According to transition-state theory on r2SCAN+rVV10, the reaction Si-N + CH3OH → Si-OCH3 + H-N of one molecule with one Si-N bond in amorphous SiOCN with 11 at.% H (Si₄₀O₄₀N₁₈C₁₀H₁₄ model) (for one 1.75 Å bond chosen to give a low-energy product, with 2 O plus 2 N around the Si under attack and 3 Si around the leaving N, at 125° and 126° to the bond) (remark: not checked against measurements; the glass is a bond-switching model; may be several orders of magnitude too high; no tunnelling or back reaction) has a common logarithm of the rate constant in s⁻¹ at T = 25 °C, given a molecule neighboring the bond of -13.5 and a log10(r/s⁻¹) for the per-bond rate r at 25 °C and an equilibrium gas pressure of 1 bar of -13.5.
At the LAK on r2SCAN geometries level, the nearest metal to an H on metal at an O vacancy holding two H (charge +2) in Ga₂O₃ in the amorphous phase (remark: such values missed their lab check; a learned potential made the glass) shows a mean absolute ⁷¹Ga NQCC (C_Q) across 8 sites where that atom is Ga of 16.4 MHz, a magnitude of the weakest ⁷¹Ga NMR quadrupolar coupling C_Q among 8 such Ga sites of 10.7 MHz, a ⁷¹Ga nuclear quadrupole coupling constant C_Q (largest absolute value, 8 sites with Ga in that position) of 27.7 MHz, a 1σ width of the distribution of ⁷¹Ga quadrupolar coupling magnitudes C_Q over 8 sites where that atom is gallium of 5.8 MHz, an average absolute C_Q of ⁷¹Ga, 4 sites with 3 O and 1 H neighbours of 18.8 MHz and an average absolute C_Q of ⁷¹Ga, 4 sites with 4 O and 1 H neighbours of 13.9 MHz.
At the binary-encounter-Bethe (BEB) theory on G0W0 levels//ωB97X-D3(BJ) level, gaseous TaCl4(StBu) (name: (tert-butanethiolato)tetrachlorotantalum) (remark: not checked against measurements) shows a peak electron-impact total ionization cross section (TICS) of 33.7 Å² and an electron energy at the ionization cross section maximum of 68 eV.
At the ωB97M(2) with measured sublimation enthalpies level, the reaction MoH2Cp2(g) + 26/3 O3(g) → Mo(s) + 10 CO2(g) + 6 H2O(g) (remark: the same calculation in ωB97M-V missed its lab check) shows a reaction enthalpy at 298 K of -73.43 eV.